P4/mmm PdHg(111) on Fm-3m CaO(100) | r²SCAN+rVV10 | smallest cross-interface atomic separation 2.30 Å | interfacial dipole energy 1.76 eV
Pnma SrZrO3(010) on Fm-3m Cu(100) | r²SCAN+rVV10 (remark: this method missed its lab check) | bulk-crystal DC dielectric constant of the film material in the thickness direction 36.0 | bulk high-frequency dielectric constant of the film material along the film normal 4.25
Im3̄m Cr(111) on a R3̄m RbHoO₂(0001) substrate | r²SCAN+rVV10 with HSE06 band edges (remark: this method failed a lab check: a barrier's change between two metals on one substrate; 4f levels left out) | Φ_Bn 4.33 eV | Φ_Bp 0.73 eV
I4/mmm ZrAl₃(001) on P6₃/mcm Zr₅Ge₃(101̄0) | r²SCAN+rVV10 | W_sep 3.43 J m-2 | smallest cross-interface atomic separation 2.73 Å | Φ(ZrAl₃) − Φ(Zr₅Ge₃) 0.56 eV
F4̄3m CdS(110)/F4̄3m GaAs(110) stack | r²SCAN+rVV10 with HSE06 band edges | band offset VBM(CdS) − VBM(GaAs) -1.43 eV | band offset CBM(CdS) − CBM(GaAs) -0.62 eV
Bi(0001) on Nb2C(01−11) (anti-CdI2 structure) | r²SCAN+rVV10 | W_sep 1.59 J m-2 | work of adhesion (capped at twice the metal surface energy) 0.62 J m-2 | contact angle 0 ° | separation between the metal and substrate slabs 2.20 Å
interface of β-Ga₂O₃ with β-(Al₀.₃₇₅Ga₀.₆₂₅)₂O₃ grown on β-AlGaO₃(2̄01) | a dielectric-dependent hybrid with spin–orbit coupling (remark: this method failed a lab check: barrier for holes) | band offset VBM(β-Ga2O3) − VBM(β-(Al0.375Ga0.625)2O3) 0.144 eV
P4₂/mnm RuO₂(100) on Pm3̄m CsPbCl₃(110) | r²SCAN+rVV10 (remark: this method failed a lab check: work of separation) | W_sep 0.86 J m-2
film of Pt₂Si on H-terminated diamond(111) | DFT (r2SCAN) | interfacial energy 0.21 J m-2
film of TaC on O-terminated diamond(111) | r²SCAN with HSE06 band edges (remark: this method failed its lab check) | Φ_Bn 3.10 eV | Φ_Bp 2.20 eV
P6̄2m Pd₂Ge(101̄1) on a F4̄3m ScAuSn(110) substrate | r²SCAN+rVV10 with HSE06 band edges (remark: this method failed a lab check: a barrier's change between two metals on one substrate) | Φ_Bn 0.31 eV | Φ_Bp -0.16 eV
interface of ZnO with CdZnO (25% Cd) grown on ZnO(0001) | HSE06 with spin–orbit coupling | band offset CBM(Cd₀.₂₅Zn₀.₇₅O) − CBM(ZnO) -0.549 eV | computed band gap E_g of ZnO 2.472 eV | computed band gap E_g of Cd₀.₂₅Zn₀.₇₅O 1.862 eV
F-43m GaP(110) on F-43m CuBr(110) | hybrid DFT (HSE06) (remark: not checked against measurements) | band offset VBM(GaP) − VBM(CuBr) -0.10 eV | band offset CBM(GaP) − CBM(CuBr) -0.06 eV
VS₂ contact to ML PtSe₂ | r²SCAN+rVV10 with HSE06 band edges (remark: this method failed a lab check: a barrier's change between two contacts, against spectra) | Φ_Bn 1.208 eV | Φ_Bp 0.533 eV
BAs(110) (zinc blende structure)/Pb(001) interface | r²SCAN+rVV10 | separation between the metal and substrate slabs 2.22 Å
crystalline Nb₃ZrN₄/a-HfO₂, interfacial oxygen 7 nm⁻² | r²SCAN with HSE06 band edges (remark: a learned potential made the glass; doubtful) | Φ_Bp 2.995 eV
P6₃/mmc TaS₂(0001) on Fm3̄m CeO₂(111) | r²SCAN+rVV10 (remark: this method failed a lab check: work of separation) | W_sep 0.37 J m-2
Pca2₁ ZrO₂(110)/Pm3̄m BaSnO₃(110) stack | r²SCAN+rVV10 with HSE06 band edges | band offset VBM(ZrO₂) − VBM(BaSnO₃) -0.10 eV | band offset CBM(ZrO₂) − CBM(BaSnO₃) 2.82 eV
ML WS₂ covered by a-Zr₀.₉La₀.₁O₁.₄₂N₀.₃₅ | dielectric-dependent PBE0 (remark: a learned potential made the glass; this method failed its lab check) | computed insulator band gap 4.137 eV
I4/mmm Hf₃Te₂(001) on a P4₂/mnm TiO₂(100) substrate | r²SCAN+rVV10 with HSE06 band edges (remark: this method failed a lab check: a barrier's change between two metals on one substrate) | Φ_Bn 0.47 eV | Φ_Bp 2.90 eV
Cmce Ga(111) on a P2₁/c As₂Se₃(010) substrate | r²SCAN+rVV10 with HSE06 band edges (remark: this method failed a lab check: a barrier's change between two metals on one substrate) | Φ_Bn 1.24 eV | Φ_Bp 0.73 eV
F-43m AlP(110) on P213 RuSi(110) | r²SCAN+rVV10 | W_sep 2.10 J m-2 | smallest cross-interface atomic separation 2.16 Å | interfacial dipole energy -0.53 eV
Rh(110) contact to ML Sb₂Te₃ | r²SCAN+rVV10 (remark: the sheet didn't stay whole) | unrelaxed W_sep 3.758 J m-2 | sheet-to-surface distance 1.501 Å | WF of the contact 4.558 eV | vacuum level change (sheet-covered minus bare surface) -0.106 eV
GaAs0.4375P0.5625/In0.5625Ga0.4375As0.1875P0.8125 on GaAs(001) | HSE06 with spin–orbit coupling | band offset CBM(In₀.₅₆₂₅Ga₀.₄₃₇₅As₀.₁₈₇₅P₀.₈₁₂₅) − CBM(GaAs₀.₄₃₇₅P₀.₅₆₂₅) -0.251 eV | band offset VBM(GaAs₀.₄₃₇₅P₀.₅₆₂₅) − VBM(In₀.₅₆₂₅Ga₀.₄₃₇₅As₀.₁₈₇₅P₀.₈₁₂₅) 0.129 eV | computed band gap E_g of GaAs₀.₄₃₇₅P₀.₅₆₂₅ 1.711 eV | computed band gap E_g of In₀.₅₆₂₅Ga₀.₄₃₇₅As₀.₁₈₇₅P₀.₈₁₂₅ 1.588 eV
IrO2 on GaAs(001) | DFT (r2SCAN) | interfacial energy -1.28 J m-2
I4/mmm Sr₃Ti₂O₇(001)/I4̄2d MgGeP₂(001) stack | r²SCAN+rVV10 with HSE06 band edges | band offset VBM(Sr₃Ti₂O₇) − VBM(MgGeP₂) -3.06 eV | band offset CBM(Sr₃Ti₂O₇) − CBM(MgGeP₂) -1.70 eV
interface of In₀.₅₆₂₅Al₀.₃₁₂₅Ga₀.₁₂₅P with InGaP (81.25% In) grown on In₀.₅₆₂₅Al₀.₄₃₇₅P(001) | HSE06 with spin–orbit coupling | band offset CBM(In₀.₈₁₂₅Ga₀.₁₈₇₅P) − CBM(In₀.₅₆₂₅Al₀.₃₁₂₅Ga₀.₁₂₅P) -0.387 eV | band offset VBM(In₀.₅₆₂₅Al₀.₃₁₂₅Ga₀.₁₂₅P) − VBM(In₀.₈₁₂₅Ga₀.₁₈₇₅P) -0.243 eV | computed band gap E_g of In₀.₅₆₂₅Al₀.₃₁₂₅Ga₀.₁₂₅P 2.187 eV | computed band gap E_g of In₀.₈₁₂₅Ga₀.₁₈₇₅P 1.557 eV
interface of β-(Al0.125Ga0.875)2O3 with β-Al0.75In0.25GaO3 grown on β-(Al0.125Ga0.875)2O3(001) | a dielectric-dependent hybrid with spin–orbit coupling (remark: this method failed a lab check: barrier for holes) | band offset VBM(β-(Al0.125Ga0.875)2O3) − VBM(β-Al0.75In0.25GaO3) 0.049 eV
P63/mmc PtSn(10-11) on P4/nbm BaAl2Te4(100) | r²SCAN+rVV10 (remark: this method failed a lab check: work of separation) | W_sep 0.93 J m-2
Pmmn Cu3Al(100) on P-3m1 TiS2(0001) | r²SCAN+rVV10 with HSE06 band edges (remark: this method failed a lab check: a barrier's change between two metals on one substrate) | Φ_Bn 0.22 eV | Φ_Bp 0.39 eV
R3̄m RbLaS₂(101̄4) on P6₃/mmc BaAgSb(112̄0) | r²SCAN+rVV10 | W_sep 0.57 J m-2 | smallest cross-interface atomic separation 3.07 Å | interfacial dipole energy -0.46 eV
Fm3̄m Ac(100) on Pm3̄m PbTiO₃(100) | r²SCAN+rVV10 (remark: this method failed a lab check: work of separation) | W_sep 3.19 J m-2